interstitial O in amorphous In-Ga oxide (In:Ga = 1:2), at a site where it rests at charge 0 as a peroxide ion, with O bonded to Ga at 1.95 Å, In at 2.25 Å, and O bonded to Ga at 1.97 Å, In at 2.30 Å
functional: HISS
remark: a learned potential made the glass; not checked against measurements, and a related check on crystals missed; one site in one model; includes a lasting rearrangement of the glass
transition level below conduction band (0/-2): 1.60 eV
transition level above valence band (0/-2): 2.12 eV

amorphous InGaZnO$_{4}$ bearing 6.9 OH groups per square nanometer, surface Ga atom (bonded to 4 O; 4.7 Å below the adsorbate-free surface's top heavy atom) beside the adsorbed product of the step O-Mg(C5H5)* + H2O → O-Mg(OH)* + CpH (earlier: MgCp2 binds at O-H and loses Cp as CpH), coverage 0.86 per nm²
functional: PBEsol ΔSCF on r2SCAN+rVV10 geometries
remark: its lab check passed, but had no case like this; one small patch, and a learned potential made the glass; the surface is metastable, as it has a lower form; its calibration, in a metal, may not carry over; the product may have lower forms
core-level Ga 2p3/2 binding energy (from the vacuum level of the adsorbate-free surface, calibrated to one measured line): 1121.30 eV